formula, space group, functional, result
ZrAl3-type TlPd₃, -, DFT-r2SCAN, net spin moment 0.00 μB per atom
PbAgI₃, C2/m, DFT-r2SCAN, crystallographic density Dx 5.64 g/cc; cohesive energy Ec 2.45 eV/atom
FeCo₂CuS₄, C2, DFT-r2SCAN, net spin moment 0.00 μB per atom
V3B4, Immm, DFT-PBE, B0 279 GPa